Calculations on ZnAl2Te4 in Fd-3m with HSE yield a computed bandgap energy of 1.17 eV.
With r²SCAN+rVV10 shifted to the HSE06 gap, we obtain for C11H12ClN3O in P-1 a refractive index n at 29° from [100] (λ = 589 nm) of 1.59, a n(589 nm) at 9° from the b axis of 2.00 and a refractive index at 589 nm at 52° to the c axis of 2.25.
Calculations on CuAuGa4 in P4/mmm with r²SCAN yield a L* (CIELAB colour) of 85, an a* of 1, a CIELAB b* of -8 and a chroma in the CIE L*a*b* colour space of 8.
With HSE, we obtain for C14H13PS in P21 a computed bandgap energy of 4.21 eV.
Calculations on FrOsF6 in R-3m with r²SCAN shifted to the HSE06 gap yield an absorption threshold for vertical transitions at α = 1 μm⁻¹ of 3.84 eV, a computed onset–gap separation (E_onset − E_gap) of 0.01 eV, an absorption threshold for vertical transitions at α = 10 μm⁻¹ of 6.58 eV, an optical absorption coefficient for vertical transitions at a wavelength of 589 nm of 0.00 per μm and an ideal PCE at 0.5 μm absorber thickness (direct transitions only) of 0.1 %.
With r²SCAN, we obtain for YRu2Ga3 in Cmcm a mean net atomic charge of Y from Bader analysis of 1.70 e, a mean net atomic charge of Ru from Bader analysis of -0.87 e and a mean net atomic charge of Ga from Bader analysis of 0.02 e.
Calculations on C26H22Cl2IrN6 in P-1 with r²SCAN+rVV10 yield a mean net atomic charge of Ir from Bader analysis of 1.39 e, a mean net atomic charge of C from Bader analysis of 0.09 e, a mean net atomic charge of N from Bader analysis of -0.82 e, a mean net atomic charge of H from Bader analysis of 0.10 e and a mean net atomic charge of Cl from Bader analysis of -0.54 e.
With r²SCAN+rVV10, we obtain for CsCrGeTe3 in P21/m an average atomic basin volume of cesium from Bader analysis of 38.4 Å3, an average atomic basin volume of chromium from Bader analysis of 12.4 Å3, an average atomic basin volume of germanium from Bader analysis of 20.9 Å3 and an average atomic basin volume of tellurium from Bader analysis of 41.1 Å3.
Calculations on TiV2Si6 in C222 with r²SCAN yield a Drude plasma frequency of 3.36 eV, a √⟨v_F²⟩ of 4.15 ×10⁵ m/s, a product of electrical resistivity ρ and carrier mean free path λ of 20.4 ×10⁻¹⁶ Ω m², an ω_p,min of 3.12 eV, a largest principal plasma frequency of 3.71 eV and a best-axis ρλ of 18.4 ×10⁻¹⁶ Ω m².
Calculations on LaBiO3 in Pnma with r²SCAN yield an elastic constant C44 of 57.2 GPa, an elastic constant C55 of 32.6 GPa and an elastic constant C66 of 27.2 GPa.
Calculations on NiRhO4 in Cmmm with r²SCAN+U yield a σ_abs/V for a small spherical nanoparticle in water at λ = 400–700 nm of 26 μm²/μm³ and a σ_abs/V for a small spherical nanoparticle in water at λ = 700–1350 nm of 8.0 μm²/μm³.
Calculations on Ca2Pt4Sn3Bi in P-4m2 with r²SCAN yield a density ρ of 10.2 g/cm3.